Simulation summary

Within hybrid DFT (HSE06), a neutral Ag vacancy in AgCd2GaSe4 [Cm] (32-atom cell, from the pure elements) (remark: doubtful: it includes the strain energy of another functional's geometry) is found to have a formation energy of 1.37 eV.
HfZr2Ru3Ge2Si [Amm2] was studied in DFT (PBEsol), where its density of states within about 0.4 eV of the Fermi level equals 0.473 states/eV per atom.
A (1 0 0) slab of orthorhombic Zn2CdTe3 [Cmc2_1, No. 36] (thickness t = 19.7 Å) was studied in GAM, where its electron affinity equals 3.69 eV.
Within DFT (r2SCAN), a (1 1 0) slab of monoclinic Pd2Pt4Nb [C2/m, No. 12] (thickness t = 10.7 Å) is found to have a surface energy of 2.04 J/m².
A (0 0 1) slab of tetragonal NiPd2RuGe2 [P4_2/nmc, No. 137] (thickness t = 6.4 Å) was studied in hybrid DFT (HSE06), where its work function equals 4.69 eV.
A neutral V_Mg center (site 6 of 6) in orthorhombic Mg14Ge5O24 [Pbam, No. 55] (supercell size: 86 atoms) was studied in DFT (r2SCAN), where its net spin moment of the cell equals 2 μB and its largest spin moment on one atom equals 0.564 μB.
triclinic SnIn3Au2Pd [P-1, No. 2] was studied in DFT (r2SCAN) (remark: doubtful: it includes the strain energy of another functional's geometry), where its energy of mixing from PdAu2Sn4 and PdAu2In4 in the C2/m structure equals -5.995 meV/atom.
tetragonal PdTeI [P4_2/mmc, No. 131] was studied in DFT (PBEsol), where its formation energy equals -0.43 eV per atom.
Within DFT (PBEsol), a (1 0 0) slab of tetragonal ZnCu3Ni4 [I4/mmm, No. 139] (thickness t = 5.9 Å) (remark: doubtful) is found to have a density of states within about 0.2 eV of the Fermi level of 1.482 states/eV per atom.
Within optB88-vdW, a neutral H_i center in rhombohedral Rb2O [R-3m, No. 166] (supercell size: 24 atoms) (remark: doubtful: the moment doesn't fit the electron count, so bands are partly filled on this k-mesh) is found to have a net spin moment of the cell of 0.558 μB and a largest spin moment on one atom of 0.006 μB.
tetragonal ZnAuZr2 [I4/mmm, No. 139] was studied in r2SCAN+SOC, where its density of states within about 0.4 eV of the Fermi level equals 0.919 states/eV per atom.
A neutral B_i center in orthorhombic RhW3B3 [Cmcm, No. 63] (42-atom supercell, referenced to the pure elements) was studied in vdW-DF2 (remark: doubtful: it includes the strain energy of another functional's geometry), where its formation energy equals 4.21 eV.
Within hybrid DFT (HSE06), a C_N center in hexagonal Ca3N [P6_3/mcm, No. 193] (substitution level 1/6) (remark: doubtful: it includes the strain energy of another functional's geometry) is found to have a substitution energy of 3.14 eV.
A (0 0 1) slab of orthorhombic Y2LaMg2 [Cmcm, No. 63] (thickness t = 11.0 Å) was studied in mBEEF, where its work function equals 3.41 eV.
Within hybrid DFT (HSE06), Hg substituting for In in Cs2KInCl6 [Fm-3m] (1 in 4) is found to have a substitution energy of 4.44 eV.
A (110)-oriented film of PtNb8 (t ≈ 14 Å, outermost Nb atoms replaced with Ta) was studied in vdW-DF-cx, where its density of states within about 0.2 eV of the Fermi level equals 0.954 states/eV per atom.
Within DFT (r2SCAN), a Ru_Ga center in orthorhombic ordered In0.25Ga0.25Al0.5P [Pmm2, No. 25] (substitution level 1/4) is found to have a substitution energy of 2.07 eV.
Within DFT (LDA), a Pt_Ni center in cubic Zn3Ni2Ge [Fd-3m, No. 227] (substitution level 1/8) (remark: doubtful: it includes the strain energy of another functional's geometry) is found to have a substitution energy of 0.11 eV.
A (1 1 0) slab of D03 AlV3 (thickness t = 4.2 Å) was studied in vdW-DF-C09 (remark: doubtful: it includes the strain energy of another functional's geometry), where its surface energy equals 2.54 J/m².
Within DSH, a P_Te center (next to 6 Ca) in trigonal Ca2SrTe3 [P-3m1, No. 164] (16.7% P doping) (remark: doubtful: differences from other cells or methods may come from unequal k-meshes, smearings or other settings) is found to have a largest spin moment on one atom of 0.632 μB.
rhombohedral Sn4SbP2 [R-3m, No. 166] was studied in DFT (PBEsol), where its formation energy equals -0.04 eV per atom.
orthorhombic Pt3Ti2 [Fmmm, No. 69] was studied in DFT (PBEsol), where its volume equals 15.4 Å³ per atom.
Within OFR2, an Al_Co center in Heusler FeCo2Si (substitution level 1/16) is found to have a density of states within about 0.4 eV of the Fermi level of 0.831 states/eV per atom, a spin polarisation near the Fermi level of -61.66 %, a net spin moment of the cell of 42.2 μB and a largest spin moment on one atom of 2.860 μB.
Within DFT (PBEsol), orthorhombic Ga2InScO6 [Imm2, No. 44] is found to have a transverse speed of sound in a polycrystal of 3.660 km/s and an elastic Debye temperature of 544.1 K.
A nanosheet of monoclinic InSbS [C2/m, No. 12] (number of layers: 1) was studied in rVV10, where its electron affinity equals 3.88 eV.
triclinic TaAlSe2S2 [P-1, No. 2] was studied in r2SCAN+D3(BJ), where its volume equals 21.8 Å³ per atom.
A C_Al center in TiSi2-type Al2Ru (substitution level 1/32) was studied in r2SCAN+rVV10, where its substitution energy equals 4.67 eV.
A (1 0 0) slab of tetragonal Y4AsTe3 [I4/mmm, No. 139] (thickness t = 15.0 Å) was studied in rev-vdW-DF2, where its density of states within about 0.2 eV of the Fermi level equals 0.471 states/eV per atom.
A sheet of TeSe2 [R-3m] (1 layer) was studied in HSE06+D3, where its ionization energy equals 5.82 eV.
Within optPBE-vdW, a (001)-oriented film of CeSbTe (t ≈ 9 Å, outermost Te atoms replaced with Se) is found to have a density of states within about 0.2 eV of the Fermi level of 2.212 states/eV per atom, a spin polarisation near the Fermi level of 88.32 % and a largest spin moment on one atom of 0.863 μB.
Within TM, a Cd_Pd center (next to 7 Ga, 1 Hf and 6 Pd) in trigonal Ga2Pd3Hf [P-3m1, No. 164] (substitution level 1/18) is found to have a density of states within about 0.4 eV of the Fermi level of 0.460 states/eV per atom.
The (100) surface of LaZr2Ir2 [I4/mmm] (4.5 Å film) was studied in DFT (r2SCAN), where its surface energy equals 1.48 J/m².